Crystal, Symmetry, System, Theory, Result
(001)-oriented YRuSn2 surface, Cmcm, 3.7 Å film, r²SCAN, density of electronic states g(E) within roughly 0.2 eV on either side of the Fermi level 1.044 states/eV per atom
Ti4Zr2CoRh5, I4/mmm, -, HSE06, density of electronic states g(E) within roughly 0.4 eV on either side of the Fermi level 0.413 states/eV per atom; spin polarization near EF 26.62 %; highest spin magnetic moment among all atomic sites 1.804 Bohr magnetons